Computed values

We ran r2SCAN meta-GGA on BiSb2As5Te6 (Pm) and found that its energy of mixing from Bi3As5Te6 and Sb3As5Te6 in the Pm structure is 5.513 meV/atom.
When Bi2SbAs5Te6 (Pm) is calculated with DFT (PBEsol), the energy of mixing from Bi3As5Te6 and Sb3As5Te6 in the Pm structure is -1.696 meV/atom.